Computed values

Task: estimate the RPBE result for Pd solute at the Σ13 (510)/[001] symmetrical tilt grain boundary of bcc Mo (solute concentration at the boundary of 1 atom/0.76 nm²) (remark: the same calculation in r2SCAN missed its lab check).
Answer: ΔE_seg for the most stable segregation site, bulk Mo substitutional reference (negative = attractive) -0.97 eV